Calculated properties

Task: estimate the transition-state theory on HSE06-D3(BJ)//r2SCAN+rVV10 result for the etch step (*O)3SiF + Cl(g) → (*O)2SiClF + *O• (Cl• breaking the Si-O back bond, from the Si side) on non-crystalline SiO₂ with 4.1 F atoms per square nanometre (Si site, starting bonds (Å): F 1.56, O 1.61, O 1.62, O 1.63, cell 1.45 nm²) (remark: this method missed its lab check on barriers; one patch of a glass that a learned potential made; one site of one small amorphous model; semilocal DFT tends to lower or remove radicals' barriers; the surface is metastable, as it has a lower form; without the halogen atom's spin-orbit coupling).
Answer: log10 of the rate in s⁻¹ at which a free site reacts over the barrier with the gas at 1 Torr, 25 °C -12.4, log10 of the rate in s⁻¹ at which a free site reacts over the barrier with the gas at 1 Torr, 250 °C -5.5 and log10 of the rate in s⁻¹ at which a free site reacts over the barrier with the gas at 1 Torr, 600 °C -1.7